Formula	Case	Functional	Remark	A_iso(¹³⁹La) [MHz]	Anisotropic HF constant b of ¹³⁹La (defined by A∥ = a + 2b) [MHz]
A-type La2O3	defect pair of an aluminum dopant on a lanthanum site and a vacant oxygen site (Al_La–Va_O), charge -2, spin 1, on the O site with 4 La at a mean 2.39 Å, about C1 symmetry, nucleus: La with 7 O at 2.32 to 2.73 Å, 6.76 Å from the atom with the most spin	PBEsol on HSE06 geometries	hardly checked against measurements for such a metal; the ground state is unsure; probably depends on the cell's size; the orbital term is left out, and may be large; the isotropic part lacks core polarization	16.4	-0.33